Ga-Zn-O in the amorphous phase (Ga:Zn at. ratio 1:5), Ga atom (neighbours O at 1.81, 1.82 and 1.85 Å; H at 1.64 Å; nearest metal Zn at 2.90 Å; 1.64 Å from the defect) at an O vacancy holding two H (charge 0; as two H on metals; the missing O was bonded to 1 Ga and 3 Zn; nearest metals Ga at 1.6 Å, Zn at 2.1 Å, Zn at 2.2 Å, Zn at 3.0 Å and Zn at 3.5 Å) / DFT-r2SCAN (remark: not checked against measurements; a learned potential made the glass; includes a lasting rearrangement of the glass; with the core hole its sign may differ) / Ga 1s binding energy shift without final-state effects, relative to the Ga average in the defect-free film: 0.12 eV / initial-state Ga 1s core-level shift (CLS) from the same atom's binding energy in the pristine structure: 0.69 eV
RuSi (Pm-3m), Sn impurity, chemical-potential range limited by precipitation of the pure elements or by vacancies forming spontaneously, without other compounds as competing phases / PBEsol on r2SCAN geometries (remark: the same calculation in r2SCAN missed its lab check) / equilibrium activation energy for diffusion by the Si vacancy mechanism, relative to its most stable site (Ru-rich limit): 2.23 eV / equilibrium E_a for Si-vacancy-assisted diffusion from the ground-state site, Si-rich: 3.15 eV
β-Si3N4, C_Si-Mg_Si, charge -1, spin 1/2, about C1 symmetry, nucleus: Si with 4 N at 1.70 to 1.74 Å, 1.7 Å from the atom with the most spin / DFT-HSE06 (remark: the isotropic part lacks core polarization) / ²⁹Si Fermi contact term: 28.4 MHz / ²⁹Si anisotropic HFCC A_aniso (A∥ = A_iso + 2A_aniso): -0.79 MHz
GaAlSb2 (P-4m2), point defect B_i, ordered compound, μ_i set to the pure elements / r2SCAN+rVV10 with HSE06 band edges (remark: a lower state may be missing; the guest may have taken a host atom's site; not checked against measurements) / formation energy with the Fermi level at midgap: 3.53 eV / thermodynamically stable charge state at E_F = E_VBM + E_g/2: 1 e
gaseous SbCl2(OtBu), name: (tert-butoxo)dichloroantimony / G0W0@ωB97X-D3(BJ)//ωB97X-D3(BJ) (remark: not checked against measurements) / ionization energy of occupied level 20, counted from the highest, degenerate levels grouped: 30.6 eV
Ga-Zn-O in the amorphous phase (Ga:Zn at. ratio 2:1), Ga atom (bonded to 4 O; 3.25 Å from the defect) at an O vacancy with two H 3.4 and 5.8 Å away (charge +2; as one H on metal and a hydroxyl; the missing O was bonded to 2 Ga and 1 Zn; the metals nearest to the vacant site are Ga at 1.7 Å, Ga at 2.0 Å, Zn at 2.2 Å, Ga at 3.3 Å and Zn at 3.4 Å) / LAK on r2SCAN geometries (remark: such values missed their lab check; a learned potential made the glass; includes a lasting rearrangement of the glass) / quadrupole interaction constant C_Q of the ⁷¹Ga nucleus: 4.7 MHz
In-Zn-O in the amorphous phase (In:Zn at. ratio 1:5), O atom (bonded to 4 Zn; to 5 Zn without the defect; 3.78 Å from the defect) at interstitial H (charge -1; as a hydroxyl; nearest metals Zn at 2.4 Å, Zn at 2.4 Å, Zn at 2.4 Å, Zn at 2.6 Å and Zn at 2.7 Å) / HSE06 on r2SCAN geometries (remark: such values missed their lab check; a learned potential made the glass; metals trap two of the electrons, and in HSE06 such forms are almost never as stable as charge +1; includes a lasting rearrangement of the glass) / ¹⁷O quadrupole coupling constant (C_Q): 3.81 MHz
a single Nb adatom at a close-packed step of Cu(100) / DFT-PBEsol (remark: the adatom is metastable, as it's lower once it enters or rearranges the surface; functionals disagree on its spin) / adatom energy at the step bottom relative to the terrace: -0.828 eV